Calculated properties

1. amorphous InGaZnO4 quenched at 3 K/ps, O atom (bonded to 1 In, 1 Ga and 2 Zn; 3.60 Å from the defect) at an O vacancy (charge +2; the missing O was bonded to 1 In and 2 Ga; nearest metals Ga at 2.2 Å, In at 2.5 Å, Ga at 2.7 Å, Ga at 3.2 Å and In at 3.7 Å): HSE06 on r2SCAN geometries (remark: such values missed their lab check; a learned potential made the glass; includes a lasting rearrangement of the glass) ¹⁷O QCC (C_Q) -3.16 MHz